First-principles data

When the orthorhombic Nb6Si5(110) surface [Ibam] is calculated with r2SCAN, the surface energy is 2.11 J/m2. We ran r2SCAN+rVV10 on the hexagonal Mg3Se2S(10-12) surface [P63/mmc] and found that its surface energy is 0.81 J/m2. We ran r2SCAN on the monoclinic Ca5Hg7O12(11-3) surface [C2/c] (remark: may be polar) and found that its surface energy is 0.67 J/m2. When the triclinic PbAl6P6Se2S24(001) surface [P1] is calculated with r2SCAN+rVV10, the surface energy is 0.14 J/m2. When the cubic Mn3Co8Si5(221) surface [Pm-3m] is calculated with r2SCAN, the surface energy is 2.58 J/m2. When the hexagonal V3CoBe3B2(11-20) surface [P-62m] (spin-unpolarized) is calculated with r2SCAN, the surface energy is 3.16 J/m2. When the (10-11) surface of W5B2C4 [P63/mmc] is calculated with r2SCAN, the surface energy is 3.81 J/m2. When the cubic BaSrGaTaO6(210) surface [F-43m] is calculated with r2SCAN, the surface energy is 1.38 J/m2. We ran r2SCAN on the monoclinic Sc2SnS5(001) surface [C2/m] and found that its surface energy is 0.38 J/m2. When the tetragonal MgZnTiGeN4(110) surface [I-4] is calculated with r2SCAN, the surface energy is 1.86 J/m2. We ran r2SCAN on the γ-TeO2(021) surface [P212121] and found that its surface energy is 0.40 J/m2. When the anti-ThCr2Si2-type La2BiO2(103) surface is calculated with r2SCAN+rVV10, the surface energy is 0.87 J/m2. We ran r2SCAN+rVV10 on the (001) surface of CsCuHfTe3 [Cmcm] and found that its surface energy is 0.40 J/m2. When the (001) surface of Pd6Zn7 [Immm] is calculated with r2SCAN, the surface energy is 1.09 J/m2. When the (103) surface of Mn3Ni2Zn [P4/mmm] is calculated with r2SCAN, the surface energy is 1.74 J/m2. We ran r2SCAN on the rhombohedral SnBi4As3(0001) surface [R3m] and found that its surface energy is 0.15 J/m2.